First-principles data

Ca<sub>2</sub>Pd<sub>3</sub>Au in #166, neutral Ca vacancy, 24-atom simulation cell
functional: r2SCAN
average outward movement of the atoms coordinating the defect site: -0.068 Å
largest atomic shift in the host crystal: 0.675 Å

Sc<sub>6</sub>P<sub>3</sub>As<sub>2</sub>Sb in #12, neutral Sc vacancy (next to 2 As, 3 P and 1 Sb), 36-atom simulation cell
functional: r2SCAN
average outward movement of the atoms coordinating the defect site: -0.019 Å
largest atomic shift in the host crystal: 0.320 Å